Simulation summary

(110) Heusler Ni2MgSn surface, 8.6 Å thin film
functional: DFT-r2SCAN
DOS within ~0.2 eV of EF: 0.532 states/eV per atom

(001) FeTi2S4 surface (space group C2/m), 15.2 Å thin film
functional: DFT-r2SCAN
DOS within ~0.2 eV of EF: 0.441 states/eV per atom

(100) SrRu2As2 surface (space group I4/mmm), 8.3 Å thin film
functional: DFT-r2SCAN
DOS within ~0.2 eV of EF: 0.693 states/eV per atom

Mo2AsP (space group Pmn21), (100) surface, 8.3 Å film
functional: DFT-PBE
DOS within ~0.2 eV of EF: 0.785 states/eV per atom

Ti2RuCu (space group P4/mmm)
functional: rev-vdW-DF2
DOS within ~0.2 eV of EF: 0.983 states/eV per atom
average electron speed at the Fermi level: 2.572 10⁵ m/s

PtNiSi2 (space group Pmc21), (010) surface, 17.4 Å film
functional: PBE+rVV10L
DOS within ~0.2 eV of EF: 0.423 states/eV per atom

Ru, (111) film, about 11 Å thick
functional: DFT-PBEsol
DOS within ~0.2 eV of EF: 1.232 states/eV per atom

(010) TiNbMo2 surface (space group Imm2), 6.7 Å thin film
functional: DFT-PBE
DOS within ~0.2 eV of EF: 1.367 states/eV per atom